[PBEsol+D3] Te2SeO7 (space group Pmn21), sheet, 1 layer: EA = 4.6 eV
[r2SCAN] InZnHfSc (space group P4mm, no. 99), Ag_Zn, 1 in 8: lattice parameter a = 3.165 Å, lattice constant c = 7.974 Å, mean dopant–neighbour distance over the 12 closest atoms = 2.998 Å, volume change per atom = 0.587 %
[LDA] Mn2TaHf (110) (space group P4/mmm, no. 123), 8.7 Å film: net spin moment = 0.4 Bohr magnetons per atom
[r2SCAN] Ir4ScY3 (space group P4/mmm, no. 123): lattice parameter a = 3.304 Å, lattice constant c = 13.95 Å, density ρ = 11.78 g/cm^3, mean distance to the closest neighbouring atom = 2.891 Å, shortest interatomic distance = 2.807 Å
[HISS] Bi2Se3O10 (space group C2/c, no. 15): calculated width of the largest electronic gap close to EF = 5.795 eV, calculated HOMO-LUMO gap = 5.795 eV
[HISS] GaTaO4 (gallium tantalate) (space group Pnc2, no. 30): calculated direct gap Eg,dir = 6.072 eV
[HSE06] ordered Mg0.5Cd0.5CuO2 (space group Cmmm, no. 65) (remark: doubtful: a missing or small moment may come from starting with too little spin, or none): density of states N(E) averaged over approximately EF ± 0.4 eV = 0.313 states/eV per atom
[HISS] Nb2Ta8Zr, (001)-oriented slab, about 7 Å thick (on the ordered crystal's own axes): work function = 3.9 eV
[r2SCAN] Zn3Ni4Mn2 (001) (space group C2/m, no. 12), 22.1 Å film (remark: doubtful: it includes the strain energy of another functional's geometry): specific surface energy = 1.7 J m⁻²
[r2SCAN] Sn3MgO4 (space group I4mm, no. 107) (remark: doubtful: differences from other cells or methods may come from unequal k-meshes, smearings or other settings): electron effective mass m* = 0.48 mₑ
[PBEsol] AlTi5Sb2 (space group I4/mcm, no. 140): formation energy per atom = -0.6 eV/atom
[mTASK] Cd4BeS5 (space group I-4, no. 82): electron effective mass m* = 0.25 mₑ